DFT results

CsBaTaS4 (#11) by r2SCAN+rVV10 -> ΔEf -1.74 eV per atom